r²SCAN+rVV10 gives a wurtzite AlN(0001) capacitor with shorted HfN(110) electrodes (8 cation monolayers, single-domain state, abrupt contacts to rs-HfN strained onto the film) (remark: not checked against measurements) a minor principal strain imposed on the electrode to fit the film (positive in tension) of -2.8 % and a maximum principal strain of the electrode matched to the film (tensile positive) of -0.8 %.